Calculated properties

We ran r2SCAN meta-GGA on F on O's site in amorphous In-Zn oxide (In:Zn = 1:1) (charge +1, as a fluoride ion, with F bonded to Zn at 2.10 Å, In at 2.15 Å, In at 2.19 Å) (remark: a learned potential made the glass) and found that its harmonic wavenumber of the highest localised defect vibration (host immobilised) is 398 cm-1 and its atoms-in-molecules (AIM) charge on that fluorine atom is -0.80 e.
We ran GGA-PBEsol on S diffusion along the Σ3 (111)[1-10] symmetric tilt grain boundary in fcc Cu (remark: the same calculation in r2SCAN missed its lab check) and found that its segregation energy referenced to the solute's lowest-energy site in bulk Cu (negative values favor segregation) is -0.01 eV.
When the gas-phase dissociation AlMe2(NCO) → AlMe2 + NCO is calculated with r2SCAN-D4//ωB97X-D3(BJ) (remark: not checked against measurements), the bond dissociation energy at 0 K is 5.28 eV.
When cubic nickel copper antimonide (Ni2CuSb) (space group Fm-3m) (after r2SCAN structural relaxation) is calculated with r2SCAN + Boltzmann transport with a constant relaxation time (remark: this method missed its lab check on Hall coefficients for a constant mean free path; the lattice has imaginary phonons at 295 K in one or more functionals), the ordinary Hall coefficient R0 in the weak-field limit at 295 K (negative for electron-like carriers) is 0.367 ×10⁻¹⁰ m³/C.
We ran rev-vdW-DF2//r2SCAN+rVV10 on the reaction H2 → H* + H* (on the surface's metal atoms) on clean TiN (100) facet (supercell area of 1.16 nm²) (remark: not checked against measurements) and found that its ΔE, separated reactants → adsorbed products is 0.64 eV.
We ran r2SCAN+rVV10 on Co single atom on freestanding graphene with a one-hexagon pore whose 6 edge atoms are singly passivated by H (at its final position after adsorption) (remark: this method missed its lab check) and found that its distance from the sheet's mid-plane is 1.52 Å.
When CO-covered Ru(10-15) (A = 1.35 nm²) is calculated with rev-vdW-DF2, the average binding energy per adsorbate at 0.7 per nm², with negative meaning bound is -2.17 eV, the average binding energy per adsorbate at 3.0 per nm², with negative meaning bound is -2.06 eV, the average binding energy per adsorbate at 5.9 per nm², with negative meaning bound is -2.03 eV, the average binding energy per adsorbate at 8.9 per nm², with negative meaning bound is -1.99 eV, the average binding energy per adsorbate at 11.8 per nm², with negative meaning bound is -1.83 eV and the average binding energy per adsorbate at 14.8 per nm², with negative meaning bound is -1.57 eV.
We ran r2SCAN meta-GGA on a substitutional Si impurity at the Zr site adjacent to a substitutional C impurity at the O site in monoclinic O2Zr (space group P21/c) (defect charge +2, O site with CN = 3, host d(O–Zr) = 2.05–2.16 Å) and found that its QTAIM charge of a single O atom 5.4 Å away from the defect centre is -1.34 e.